Compound	System	Functional	Remark	out-of-plane IR intensity per cell [km/mol]
α-cristobalite SiO$_{2}$(101) surface with 4.9 single silanol groups per nm²	band of the rock of CH3 bonded to O (6 modes per cell) at the reacting site before the step O-Hf(OMe)3* + H2S → O-Hf(OMe)2(SH)* + MeOH (earlier: Hf(OMe)4 monomer binds at O-H and loses OMe as MeOH), 1.6 nm² cell	rev-vdW-DF2	not checked against measurements	5.0